First-principles data

Nb2Co7 (C2/m), -1.6% biaxial strain in the (100) plane by GGA-PBEsol → longest distance from Co to its first shell of neighbours 2.759 Å, strain normal to the (100) plane 2.031 %
Pb4SSe3 (R-3m) by HSE (remark: doubtful: it includes the strain energy of another functional's geometry) → formation energy -0.59 eV per atom
LaRu₁₂B₆ (R3̄m) by GGA-PBEsol → density of states within about 0.4 eV of the Fermi level 0.738 states/eV per atom, shear modulus (Hill average) 111.9 GPa, Young's modulus (Hill average) 294.8 GPa, elastic constant C11 420.3 GPa, elastic constant C12 202.7 GPa, elastic constant C13 190.1 GPa
Sr₂Mg₂ZnHg₃Si₄ (Cm) by r²SCAN → bulk modulus 57 GPa
Fr₃KBr₄ (Cmmm) by r²SCAN → volume 48.1 Å³ per atom
CaZn (Pm3̄m) by r²SCAN (remark: doubtful) → energy relative to the Cmcm structure 26.53 meV/atom
Mg4Co (Ibam) by GGA-PBEsol → lattice constant a 5.982 Å, lattice constant b 12.64 Å, lattice constant c 5.103 Å, density 2.688 g/cm³, mean distance to the nearest neighbour 2.617 Å
B₇NP₃As₃ (R3m) by SevenNet-0 (machine-learned potential) → formation energy -0.10 eV per atom
Sr (strontium) (Im3̄m), -1.5% biaxial strain in the (111) plane by GGA-PBEsol → density of states within about 0.2 eV of the Fermi level 1.089 states/eV per atom, mean Fermi velocity 2.941 10⁵ m/s, energy relative to the unstrained cell 3.729 meV/atom, mean in-plane stress, positive in tension -0.543 GPa
ReWCr₁₀ (P1̄), +1% biaxial strain in the (001) plane by r²SCAN → lattice constant a 4.833 Å, lattice constant b 5.845 Å, lattice constant c 6.277 Å, density 10.07 g/cm³, mean distance to the nearest neighbour 2.475 Å, shortest distance from Re to its first shell of neighbours 2.538 Å
Pb₂Cd₂S₃Se (Pmm2) by TASK → mean electron effective mass 0.40 electron masses
Al₃GaNPAs₂ (Cm) by GFN1-xTB (tight binding) → volume 19.0 Å³ per atom